First-principles data

| crystal | symmetry | theory | logarithmic mean energy of the phonons that couple [meV] | London penetration depth without defects [nm] | coherence length without defects [nm] | spread of the superconducting gap over the Fermi surface [%] | product of λ and the phonons' mean square energy [meV²] |
|---|---|---|---|---|---|---|---|
| monoclinic TaSeBr | C2/m, monoclinic | DFT-PBEsol | 5.0 | 161 | 128 | 225 | 58 |